DFT results

Q: What does r2SCAN on HSE06 geometries give for Cr_{Si} in α-quartz SiO2 (P3221) (charge -1, spin 3/2, about C2 symmetry, nucleus: O with 2 Si at 1.61 to 1.62 Å, 3.76 Å from the atom with the most spin, mean of 2 alike) (remark: in a test radical the isotropic part was over 25% off the all-electron value)?
A: The ¹⁷O hyperfine coupling (Axx + Ayy + Azz)/3 is -0.47 MHz and the ¹⁷O anisotropic hfi parameter (A∥ − a)/2 is -0.19 MHz.

Q: What does DD-PBE0 on HSE06 geometries give for P_{Hf} in monoclinic HfO2 (charge 0, spin 1/2, about C1 symmetry, nucleus: O with 1 P at 1.59 Å and 2 Hf at 2.19 to 2.22 Å, 1.59 Å from the atom with the most spin) (remark: this charge is never the stable one)?
A: The ¹⁷O hyperfine coupling (Axx + Ayy + Azz)/3 is -22.2 MHz, the ¹⁷O anisotropic hfi parameter (A∥ − a)/2 is -14.0 MHz, the electric quadrupole interaction constant eQV_zz/h of O-17 is -5.28 MHz and the site spin magnetisation (Voronoi-cell integration) is 0.075 electrons.